SiClCH2CHCH2(ads) → CH2CHCH2(ads) + SiCl(ads) on mixed-terminated (Ni/Si) NiSi(111) by rev-vdW-DF2 → dTS(C-Si), breaking bond 2.44 angstrom, abs(ν_imag) at the TS, rigid slab 190 cm⁻¹, net Bader charge on the adsorbate in the activated complex -0.51 e, ZPE correction to the forward barrier -0.04 eV
beta-silicon nitride (space group P6_3/m), As_N, N site, CN = 3 (Si), d_avg = 1.74 Å, M = 1 μB (q = -1), 0 μB (q = -2), metastable at q = -1 by r²SCAN (remark: one charge is never the lowest (negative U); such values missed their lab check) → emission FWHM at 0 K for electron capture in charge state -1 0.56 eV, spectral width of the emission at T = 0 K (h⁺ capture, initial q = -2) 0.48 eV
gas-phase reaction MgCl(NHMe) → MgCl + NHMe by ωB97M(2)//PBE0-D3(BJ) (remark: not checked against measurements) → bond dissociation enthalpy at 298 K 297.7 kJ/mol
amorphous phase of In-Ga-Zn-O with 2:3:1 cation stoichiometry, Ga atom (bonded to 4 O at 1.84 to 1.87 Å), defect-free quenched configuration #2 by r²SCAN (remark: such values missed their lab check; a learned potential made the glass; the sign means little, as η is near 1) → ⁷¹Ga quadrupole coupling constant (C_Q) -10.7 MHz, EFG asymmetry parameter η 0.96